Computed values

Q: What does transition-state theory on ωB97M-V//r2SCAN+rVV10 give for HfCl4 adsorbed on a full inhibitor layer of imidazole (bound by imidazole + OH* → C3H3N2* + H2O; 3.3 per nm²) on OH-terminated amorphous HfO2 (6.7 OH nm⁻²) (slab cell with a surface area of 1.19 nm²) (remark: not checked against measurements; one patch of a glass that a learned potential made; with estimated vibrations)?
A: The Arrhenius desorption activation energy of the intact molecule at 250 °C is 2.33 eV, the base-10 logarithm of the rate constant for desorption of the intact molecule in s⁻¹ at 150 °C is -9.2, the base-10 logarithm of the rate constant for desorption of the intact molecule in s⁻¹ at 250 °C is -3.9 and the base-10 logarithm of the rate constant for desorption of the intact molecule in s⁻¹ at 350 °C is -0.3.

Q: What does transition-state theory on optB88-vdW//r2SCAN+rVV10 give for the reaction C11H19O2* + H2O → Hthd + OH* at a full inhibitor layer of 2,2,6,6-tetramethyl-3,5-heptanedione (enol) (bound by Hthd + NH2* → C11H19O2* + NH3; 1.7 per nm²) on amorphous Si3N4 with 4.3 NH2 and 4.3 NH per nm² (1.16 nm² cell, gas at 10 Pa) (remark: r2SCAN+rVV10 missed its lab check on layers' densities and losses; its edge-sharing tetrahedra may be unusually reactive; one patch of a glass that a learned potential made; the slab has a lower form)?
A: The log10 of the reaction probability per surface collision at 250 °C is -10.7.

Q: What does rev-vdW-DF2//r2SCAN+rVV10 give for the reaction O-H* + Ru(tmm)(CO)3 → O-Ru(CO)3(tmm·H)* (Ru(tmm)(CO)3 = tricarbonyl(trimethylenemethane)ruthenium) at a full inhibitor layer of butylphosphonic acid (bound by BuPO3H2 + OH* → PC4H10O3* + H2O; 3.4 per nm²), less one molecule per cell, on amorphous MoO3, OH coverage 4.1 nm⁻² (native MoOx model) (slab cell with a surface area of 1.46 nm²) (remark: not checked against measurements; a structure isn't fully relaxed; from a constrained structure, not a true saddle; one patch of a glass that a learned potential made; the reference layer relaxed to a lower form)?
A: The ΔE‡ (from the adsorbed state) is 1.75 eV.

Q: What does transition-state theory on optB88-vdW//r2SCAN+rVV10 give for the reaction Ru(EtCp)* + H2 → RuH(EtCp)* + H* (with that H on an atom that held the fragment) on amorphous Ta2O5 with 4.7 OH per nm² after the reaction O-H* + Ru(EtCp)(dmpd) → O-Ru(EtCp)* + Hdmpd (supercell area 1.27 nm², p_gas = 10 Pa) (remark: not checked against measurements; one patch of a glass that a learned potential made; the precursor's own reaction is doubtful; the slab has a lower form)?
A: The log10 of the reverse rate constant in s⁻¹ at 250 °C is 8.0.

Q: What does transition-state theory on rev-vdW-DF2//r2SCAN+rVV10 give for the reaction Ru(tmm)(CO)3 → Ru(tmm)(CO)3* (between the inhibitors; Ru(tmm)(CO)3 = tricarbonyl(trimethylenemethane)ruthenium) at a full inhibitor layer of ethanol (bound by EtOH → C2H5O* + ½ H2; 5.9 per nm²), less one molecule per cell, on bare Mo(110) surface (supercell area 1.54 nm², p_gas = 10 Pa) (remark: not checked against measurements; a lower path may exist; from a constrained structure, not a true saddle; the inhibitors move aside, over an unknown barrier; the reference layer relaxed to a lower form; the top may be a constrained point on the way into the layer; with estimated vibrations)?
A: The log10 of the net rate per site in s⁻¹ at 150 °C, ignoring competing reactions is -14.1 and the log10 of the net rate per site in s⁻¹ at 250 °C, ignoring competing reactions is -11.9.

Task: estimate the transition-state theory on optB88-vdW//r2SCAN+rVV10 result for the reaction O-H* + MoCl5 → O-MoCl4* + HCl on amorphous Si2N2O with 1.7 NH2, 3.4 OH and 3.4 NH per nm² (1.18 nm² cell, gas at 10 Pa) (remark: r2SCAN+rVV10 missed its lab check on sticking probabilities; its edge-sharing tetrahedra may be unusually reactive; one patch of a glass that a learned potential made; the products lie above the transition state; the saddle may be that of another motion; the slab has a lower form).
Answer: log10 of the reverse rate constant in s⁻¹ at 250 °C 10.6 and log10 of the reaction probability per surface collision at 250 °C 0.0

Task: estimate the rev-vdW-DF2//r2SCAN+rVV10 result for the reaction Hf(NEtMe)4 → Hf(NEtMe)3* + NEtMe* (Hf(NEtMe)4 = tetrakis(ethylmethylamido)hafnium) on bare Co(0001) (1.47 nm² cell) (remark: r2SCAN+rVV10 missed its lab check on barriers; from a constrained structure, not a true saddle).
Answer: ΔE‡ (from the adsorbed state) 0.31 eV and apparent barrier (transition state vs. separated reactants) -1.77 eV

Q: What does rev-vdW-DF2//r2SCAN+rVV10 give for the reaction HfCl4 → HfCl3* + Cl* at a full inhibitor layer of aniline (bound by aniline → C6H6N* + ½ H2; 3.5 per nm²) on O-precovered W(110) (θ = 0.5 ML, threefold hollows, 2×1 structure) (slab cell with a surface area of 1.70 nm²) (remark: not checked against measurements)?
A: The ΔE, separated reactants → adsorbed products is 0.84 eV.

Task: estimate the transition-state theory on r2SCAN+rVV10 result for bis(acetylacetonato)dioxomolybdenum adsorbed on a full inhibitor layer of bis(dimethylamino)dimethylsilane (bound by SiMe2(NMe2)2 + H* → SiC4H12N* + C2H7N; 1.8 per nm²), less one molecule per cell, on OH-terminated amorphous Al2O3 (7.2 OH nm⁻²) (supercell area 1.11 nm², p_gas = 10 Pa) (remark: not checked against measurements; crowded by its periodic images; one patch of a glass that a learned potential made; the slab has a lower form; with estimated vibrations).
Answer: log10 of the equilibrium fractional coverage of the molecular (non-dissociated) precursor state at 250 °C, ignoring its reactions 0.0

Task: estimate the optB88-vdW//r2SCAN+rVV10 result for the reaction RuCpEt(CO)2 → Ru(C5H5)Et(CO)* + CO* (RuCpEt(CO)2 = dicarbonyl(cyclopentadienyl)(ethyl)ruthenium) at a full inhibitor layer of aniline (bound by aniline → C6H6N* + ½ H2; 5.4 per nm²) on bare Cu(111) (1.48 nm² cell) (remark: not checked against measurements; a structure isn't fully relaxed; a surface atom is drawn up, over an unknown barrier; from a constrained structure, not a true saddle; its electronic state is in doubt).
Answer: apparent barrier (transition state vs. separated reactants) 2.12 eV, ΔE‡ (from the adsorbed state) 2.74 eV and change in transition-state energy on inhibition, inhibited minus uninhibited, most favourable site on each surface 2.35 eV

Q: What does rev-vdW-DF2//r2SCAN+rVV10 give for tricarbonyl(trimethylenemethane)ruthenium adsorbed on a full inhibitor layer of acetone (bound by acetone → C3H5O* + ½ H2; 4.4 per nm²), less one molecule per cell, on bare Ru(0001) surface (slab cell with a surface area of 1.57 nm²) (remark: not checked against measurements; it binds more strongly between the inhibitors)?
A: The molecular E_ads, negative for exothermic adsorption is -0.65 eV.

Q: What does r2SCAN+rVV10 give for the reaction [C7H5O2]* + MoCl5 → Cl* + [C7H5O2]MoCl4 at a full inhibitor layer of benzoic acid (bound by PhCOOH + OH* → C7H5O2* + H2O; 3.4 per nm²) on OH-terminated amorphous SiO2 (4.1 OH nm⁻²) (slab cell with a surface area of 1.45 nm²) (remark: one patch of a glass that a learned potential made; the slab has a lower form)?
A: The Bader net atomic charge of the reacting Si at the saddle point is 3.29 e, the Bader net atomic charge of the reacting O at the saddle point is -1.25 e, the Bader net atomic charge of the reacting Mo at the saddle point is 2.08 e and the Bader net atomic charge of the reacting Cl at the saddle point is -0.63 e.

Task: estimate the transition-state theory on r2SCAN+rVV10 result for the reaction Ru(tmm)(CO)3 → C7H5O3Ru* + H* (by C-H scission; Ru(tmm)(CO)3 = tricarbonyl(trimethylenemethane)ruthenium) at a full inhibitor layer of butanal (bound by butanal → C4H7O* + ½ H2; 5.4 per nm²), less one molecule per cell, on bare Pt(111) (1.67 nm² cell, gas at 10 Pa) (remark: not checked against measurements; the reference layer relaxed to a lower form; with estimated vibrations).
Answer: log₁₀ of the Arrhenius prefactor for the surface reaction starting from the adsorbed state, in s⁻¹, at 250 °C 11.8

Task: estimate the rev-vdW-DF2//r2SCAN+rVV10 result for tricarbonyl(trimethylenemethane)ruthenium adsorbed on a full inhibitor layer of imidazole (bound by imidazole → C3H3N2* + ½ H2; 3.9 per nm²), less one molecule per cell, on pristine TiN(100) (slab cell with a surface area of 1.78 nm²) (remark: not checked against measurements).
Answer: molecular E_ads, negative for exothermic adsorption -1.03 eV

Task: estimate the transition-state theory on optB88-vdW//r2SCAN+rVV10 result for the reaction O-[C3H9Si]* + Ru(EtCp)2 → O-Ru(EtCp)* + [C3H9Si]EtCp (Ru(EtCp)2 = bis(ethylcyclopentadienyl)ruthenium) at a full inhibitor layer of (dimethylamino)trimethylsilane (bound by SiMe3(NMe2) + H* → SiC3H9* + C2H7N; 2.8 per nm²) on hydroxylated w-ZnO(0001) with 5.6 bridging OH nm⁻² (supercell area 1.44 nm², p_gas = 10 Pa) (remark: not checked against measurements; from a constrained structure, not a true saddle; the final products' energy is unknown; the polar slab has an unscreened field; with estimated vibrations).
Answer: log10 of the net rate per site in s⁻¹ at 150 °C, ignoring competing reactions -63.3, log10 of the net rate per site in s⁻¹ at 250 °C, ignoring competing reactions -51.3 and log10 of the net rate per site in s⁻¹ at 350 °C, ignoring competing reactions -43.2

Task: estimate the rev-vdW-DF2//r2SCAN+rVV10 result for the reaction [C5H7O2]* + MoCl5 → Cl* + [C5H7O2]MoCl4* at a full inhibitor layer of acetylacetone (enol) (bound by Hacac + OH* → C5H7O2* + H2O; 2.5 per nm²) on disordered RuO2 layer on Ru(0001), with 3.8 OH per nm² (a model of ruthenium's native oxide) (slab cell with a surface area of 1.57 nm²) (remark: not checked against measurements; its electronic state is in doubt; one patch of a glass that a learned potential made).
Answer: ΔE, separated reactants → adsorbed products 0.50 eV

Q: What does r2SCAN+rVV10 give for bis(ethylcyclopentadienyl)ruthenium adsorbed on pristine NiAl(110) (slab cell with a surface area of 0.92 nm²) (remark: not checked against measurements; crowded by its periodic images)?
A: The molecular E_ads, negative for exothermic adsorption is -0.92 eV.

Q: What does transition-state theory on optB88-vdW//r2SCAN+rVV10 give for the reaction Ru(dmbd)(CO)2* + H2 → Ru(dmbd)(CO)(H2)* + CO on wurtzite CoO(0001) with 5.7 bridging OH per nm² (a model of cobalt's native oxide), carrying the product of Ru(dmbd)(CO)3 → Ru(dmbd)(CO)2* + CO (supercell area 1.40 nm², p_gas = 10 Pa) (remark: not checked against measurements; a higher saddle may lie on the way; a lower path may exist; other bonds change too; the ligand could probably leave far faster unaided; this method nearly closes the oxide's gap; with estimated vibrations)?
A: The log10[k(250 °C)/s⁻¹] for the adsorbed precursor state reacting is 2.0.

Q: What does transition-state theory on optB88-vdW//r2SCAN+rVV10 give for the reaction Ru(tmm)(CO)3 → Ru(tmm)(CO)2* + CO* (Ru(tmm)(CO)3 = tricarbonyl(trimethylenemethane)ruthenium) on pristine TiC(100) (supercell area 1.21 nm², p_gas = 10 Pa) (remark: r2SCAN+rVV10 missed its lab check on sticking probabilities; a lower, reacted state exists; the product can fall back, so it assumes a further step that takes 1 s)?
A: The log10 of the net rate per site in s⁻¹ at 150 °C, ignoring competing reactions is -5.4, the log10 of the net rate per site in s⁻¹ at 250 °C, ignoring competing reactions is -7.0, the log10 of the net rate per site in s⁻¹ at 350 °C, ignoring competing reactions is -8.6 and the log10 of the net rate per site in s⁻¹ at 450 °C, ignoring competing reactions is -9.7.

Task: estimate the optB88-vdW//r2SCAN+rVV10 result for the reaction Mo(PhEt)2 → Mo(PhEt)* + PhEt (Mo(PhEt)2 = bis(ethylbenzene)molybdenum) on Si(100)-(2×1), with one Cl on each dimer atom (1.18 nm² cell) (remark: r2SCAN+rVV10 missed its lab check on barriers; a lower path may exist; a structure isn't fully relaxed; from a constrained structure, not a true saddle; its electronic state is in doubt).
Answer: apparent barrier (transition state vs. separated reactants) 0.72 eV

Q: What does r2SCAN+rVV10 give for the reaction Hf(NEtMe)4 → HfC9H24N3* + C3H8N* (Hf(NEtMe)4 = tetrakis(ethylmethylamido)hafnium) on bare NiSi(010), in the setting Pnma, whose b is the shortest axis (2.26 nm² cell) (remark: not checked against measurements; the slab has a lower form)?
A: The ΔE, separated reactants → adsorbed products is -3.70 eV.

Q: What does transition-state theory on r2SCAN+rVV10 give for the reaction Hf(NMe2)4 → Hf(NMe2)3* + NMe2* (Hf(NMe2)4 = tetrakis(dimethylamido)hafnium) at a full inhibitor layer of ethanol (bound by EtOH → C2H5O* + H*; 5.1 per nm²), less one molecule per cell, on bare C54-TiSi2(001) (1.57 nm² cell, gas at 10 Pa) (remark: not checked against measurements; a lower path may exist; from a constrained structure, not a true saddle; the slab has a lower form; with estimated vibrations)?
A: The log₁₀ of the Arrhenius prefactor for the surface reaction starting from the adsorbed state, in s⁻¹, at 250 °C is 8.1 and the log10[k(250 °C)/s⁻¹] for the adsorbed precursor state reacting is -4.5.

Task: estimate the transition-state theory on rev-vdW-DF2//r2SCAN+rVV10 result for the reaction Ru(chd)(CO)3 → Ru(chd)(CO)2* + CO* (Ru(chd)(CO)3 = tricarbonyl(1,3-cyclohexadiene)ruthenium) on distorted cubic TaN(100), bare (supercell area 1.54 nm², p_gas = 10 Pa) (remark: this method missed its lab check on sticking probabilities; a structure isn't fully relaxed; its electronic state is in doubt; the ideal slab's distortion is peculiar to this cell; the saddle may be that of another motion).
Answer: log10[k(250 °C)/s⁻¹] for the adsorbed precursor state reacting 6.8

Task: estimate the rev-vdW-DF2//r2SCAN+rVV10 result for the reaction C5H14NSi* → CH2* + C4H12NSi* at a full inhibitor layer of (dimethylamino)trimethylsilane (bound by SiMe3(NMe2) → SiC5H14N* + ½ H2; 2.0 per nm²) on bare Rh(111) surface (slab cell with a surface area of 0.99 nm²) (remark: r2SCAN+rVV10 missed its lab check on layers' densities and losses; its electronic state is in doubt; r2SCAN+rVV10's magnetism here may be an artefact; the products may lie far above their lowest places).
Answer: energy of reaction to the adsorbed products -0.39 eV

Q: What does transition-state theory on rev-vdW-DF2//r2SCAN+rVV10 give for the reaction Ru(PhEt)(Et-chd) → Ru(PhEt)* + Et-chd (Ru(PhEt)(Et-chd) = (1-ethyl-1,4-cyclohexadiene)(ethylbenzene)ruthenium) on 4H-SiC(0001) slab with every top-layer silicon atom terminated by one hydrogen atom (supercell area 0.98 nm², p_gas = 10 Pa) (remark: this method missed its lab check on sticking probabilities; a lower path may exist; a structure isn't fully relaxed; crowded by its periodic images; on the hexagonally stacked one of this polytype's two terraces; the saddle may be that of another motion)?
A: The Arrhenius activation energy of the reaction from the adsorbed state at 250 °C is 1.80 eV, the log10[k(250 °C)/s⁻¹] for the adsorbed precursor state reacting is -3.5, the log10 of the reverse rate constant in s⁻¹ at 250 °C is 4.4 and the log10 of the reaction probability per surface collision at 250 °C is -15.4.

Q: What does transition-state theory on rev-vdW-DF2//r2SCAN+rVV10 give for the reaction [C6H6N]* + Ru(EtCp)2 → EtCp* + [C6H6N]Ru(EtCp) (Ru(EtCp)2 = bis(ethylcyclopentadienyl)ruthenium) at a full inhibitor layer of aniline (bound by aniline + OH* → C6H6N* + H2O; 3.3 per nm²), less one molecule per cell, on hexagonal La2O3(0001) surface with a hydroxyl density of 10.0 OH/nm² (supercell area 1.20 nm², p_gas = 10 Pa) (remark: not checked against measurements; from a constrained structure, not a true saddle; the constraint may raise the top; the slab has a lower form; the surface has many forms, and lower ones may exist; the true top may be higher; with estimated vibrations)?
A: The log10 of the net rate per site in s⁻¹ at 150 °C, ignoring competing reactions is -43.5, the log10 of the net rate per site in s⁻¹ at 250 °C, ignoring competing reactions is -35.5 and the log10 of the net rate per site in s⁻¹ at 350 °C, ignoring competing reactions is -30.0.

Q: What does optB88-vdW//r2SCAN+rVV10 give for the reaction C2H5O* + H2 → EtOH + H* at a full inhibitor layer of ethanol (bound by EtOH + OH* → C2H5O* + H2O; 3.4 per nm²) on a-WO3 surface (4.1 OH nm⁻²) representing the native oxide of tungsten (slab cell with a surface area of 1.46 nm²) (remark: r2SCAN+rVV10 missed its lab check on layers' densities and losses; one patch of a glass that a learned potential made)?
A: The ΔE‡ (from the adsorbed state) is 2.06 eV, the apparent barrier (transition state vs. separated reactants) is 1.92 eV, the ΔE, separated reactants → adsorbed products is 1.06 eV, the reaction energy between isolated reactants and isolated products is 1.27 eV and the E_des of the gaseous product is 0.21 eV.